Simulation summary

Compound & System & Functional & Remark & Gas-phase electronic part of the Gibbs energy barrier at 25 °C [kJ/mol] & Continuum solvation part of the Gibbs energy barrier at 25 °C [kJ/mol] & Zero-point part of the Gibbs energy barrier at 25 °C [kJ/mol] & Thermal enthalpy part of the Gibbs energy barrier at 25 °C [kJ/mol] & Entropic (-TΔS) part of the Gibbs energy barrier at 25 °C [kJ/mol] \\
\hline
cleavage of the Si–O bond by aqueous F⁻ in the Si(OH)2F-OSi(OH)3 cluster model of SiO2 & 2 further explicit waters, etchant at 1 mol/L, associative path & ωB97M-V/SMD//B3LYP-D4 & this method missed its lab check & 34.4 & 38.0 & -5.5 & 0.0 & -3.9 \\